Calculated properties

Crystal  Space group  Functional  Result
monoclinic ordered Sc0.8Ga0.2N  C2/m  PET-OMAD-S (machine-learned potential)  Voigt–Reuss–Hill shear modulus 137.7 GPa; Young's modulus (Voigt–Reuss–Hill average) 335.2 GPa; Poisson's ratio from the Hill-averaged bulk and shear moduli 0.218; polycrystalline longitudinal sound velocity 8.815 km/s; transverse sound velocity vt of the polycrystalline aggregate 5.296 km/s; Debye temperature from elastic constants 788.7 K
trigonal ordered Sn0.25Si0.75  P3m1  PBEsol  Voigt–Reuss–Hill shear modulus 42.29 GPa; Young's modulus (Voigt–Reuss–Hill average) 106.5 GPa; second-order elastic constant C11 131.6 GPa; second-order elastic constant C12 51.92 GPa; second-order elastic constant C13 32.15 GPa; second-order elastic constant C33 169.2 GPa